Calculated properties

[DFT-HSE06] ZrTiGeSi3 (space group C2): computed Eg = 0.00 eV